Calculated properties

Q: What does HSE06 give for the neutral Zr vacancy (site 2 of 3) in monoclinic Hf₃Zr₃Ti₂N₈ (Cm) (48-atom supercell, referenced to the pure elements) (remark: doubtful: it includes the strain energy of another functional's geometry)?
A: The ΔEf is 2.34 eV.

Q: What does PBEsol+DMFT give for a neutral Mn antisite on the S site in trigonal Zr₆MnS₂ (P31m) (27-atom host supercell)?
A: The long-time d-shell moment in the paramagnet (maximum over sites) is 2.655 Bohr magnetons and the largest instantaneous d-electron local moment is 3.058 Bohr magnetons.

Q: What does AM05 give for orthorhombic InGaSbBi (I2₁2₁2₁) (remark: doubtful: it includes the strain energy of another functional's geometry)?
A: The alloy formation enthalpy from the I4̄2d parent compounds In₂SbBi and Ga₂SbBi is 13.96 meV atom⁻¹.

Q: What does HSE06 give for trigonal RbScGeBr₆ (P312)?
A: The calculated E_gap is 3.86 eV.

Q: What does HISS give for CaGeO3 perovskite (Pnma)?
A: The calculated minimum vertical band gap is 4.950 eV.

Task: estimate the rVV10 result for a (112̄0)-oriented rhombohedral CuBiS₂ surface (R3̄m) (8.3 Å thick).
Answer: CBM depth below vacuum 3.69 eV

Task: estimate the vdW-DF3-opt1 result for the (110) surface of Y4HfRh5 (P4/mmm) (9.4 Å film).
Answer: WF 3.81 eV

Task: estimate the HSE06 result for the (100) surface of HfRuPdGa (I-4m2) (8.4 Å film).
Answer: calculated E_gap 0.00 eV

Q: What does HSE06 give for the neutral Sr vacancy in hexagonal SrNi₂Ge (P6₃/mmc) (32-atom supercell, referenced to the pure elements) (remark: doubtful: it includes the strain energy of another functional's geometry)?
A: The ΔEf is 2.68 eV.

Q: What does PET-MAD-S 1.6 (machine-learned potential) give for tetragonal RhPt₅Pd₄ (P4/mmm)?
A: The elastic modulus C44 is 61.23 GPa, the VRH Poisson's ratio is 0.385, the vL (polycrystal) is 4.003 km/s, the aggregate shear-wave velocity VS is 1.731 km/s and the Debye temperature from elastic constants is 235.9 K.

Q: What does PBEsol give for the neutral Mo vacancy (next to 8 Mo) in tetragonal VMo₈ (I4/mmm) (27-atom host supercell)?
A: The DOS within ~0.4 eV of EF is 0.701 states/eV per atom.

Q: What does PBEsol give for a (100)-oriented tetragonal SrMgAg surface (P4/nmm) (6.8 Å thick)?
A: The DOS within ~0.2 eV of EF is 0.703 states/eV per atom.

Task: estimate the HSE06 result for monoclinic KHO (P2₁/c).
Answer: calculated largest energy gap near the Fermi level 5.436 eV and calculated ε(lowest unoccupied) − ε(highest occupied) 5.436 eV

Q: What does r²SCAN give for a (010)-oriented monoclinic Ca₃YHf₂As₆ surface (C2/m) (5.9 Å thick)?
A: The mean distance to the closest neighbouring atom is 2.716 Å, the film thickness t from the outermost nuclear positions is 4.500 Å and the minimum nearest-neighbour distance is 2.602 Å.

Task: estimate the v2-sregTM result for a (101̄0)-oriented trigonal WMoC surface (P3̄m1) (5.3 Å thick).
Answer: WF 3.92 eV

Task: estimate the PBEsol result for the (110) surface of TaW2Mo4 (I4mm) (4.5 Å film).
Answer: E_surf 3.18 J m-2

Task: estimate the PBEsol+D3 result for a (010)-oriented monoclinic In₅P₂As₂Sb surface (Cm) (4.3 Å thick).
Answer: CBM depth below vacuum 3.40 eV

Q: What does r²SCAN give for the neutral Mg vacancy in rhombohedral MgHgS₂ (R3̄m) (28-atom host supercell)?
A: The calculated largest energy gap near the Fermi level is 1.857 eV and the calculated ε(lowest unoccupied) − ε(highest occupied) is 0.000 eV.

Task: estimate the HSE06 result for orthorhombic Zn₃CdSe₄ (Amm2).
Answer: formation energy -0.78 eV/atom

Task: estimate the SG4 result for a (010)-oriented orthorhombic Cs₂CaClI₃ surface (Immm) (6.0 Å thick).
Answer: calculated E_gap 4.17 eV

Q: What does r²SCAN give for a (010)-oriented monoclinic InGaP₂ surface (Cm) (4.0 Å thick)?
A: The ionization energy is 5.69 eV.

Task: estimate the HSE06 result for a (110)-oriented orthorhombic Cu₂HgSnS₄ surface (Pmn2₁) (10.1 Å thick).
Answer: CBM depth below vacuum 4.20 eV

Task: estimate the HSE06 result for a (110)-oriented monoclinic Sc₄TiO₄Se₄ surface (C2/m) (10.1 Å thick).
Answer: ionization energy 6.08 eV

Q: What does SCAN+rVV10 give for Sc4InS2 (P21/m)?
A: The DOS within ~0.4 eV of EF is 0.599 states/eV per atom.

Task: estimate the HISS result for a (010)-oriented monoclinic MgZn₄Se₄Te surface (Cm) (6.1 Å thick).
Answer: ionization energy 6.49 eV

Q: What does AM05 give for Cd replacing Sn in tetragonal Ag₆SnSb (P4/mmm) (1-in-4 replacement) (remark: doubtful)?
A: The DOS within ~0.4 eV of EF is 0.304 states/eV per atom.

Task: estimate the PET-OMAD-S (machine-learned potential) result for I replacing Te (4-fold site) in monoclinic Sc₄GeTe₄ (C2/m) (1-in-24 replacement).
Answer: substitution energy E_sub -0.44 eV

Q: What does HSE06 give for Au substituting for Pb (site 1 of 2) in MgPb4S5 (C2/m) (1 in 12)?
A: The calculated largest energy gap near the Fermi level is 1.082 eV and the calculated ε(lowest unoccupied) − ε(highest occupied) is 0.000 eV.

Task: estimate the PBEsol result for a (101̄0)-oriented rhombohedral AgCuF₆ surface (R3̄) (6.1 Å thick).
Answer: E_surf 0.50 J m-2

Task: estimate the r²SCAN result for hexagonal CaHf₃N₄ (P6₃/mmc).
Answer: lattice constant a 3.228 Å and unit-cell edge length c 21.70 Å

Task: estimate the PBEsol result for the (100) surface of In4AlPSb4 (Imm2) (8.9 Å film).
Answer: calculated minimum vertical band gap 0.823 eV

Q: What does r²SCAN give for a (010)-oriented monoclinic Zr₂Ti₂C₃ surface (C2/m) (4.8 Å thick)?
A: The WF is 3.14 eV.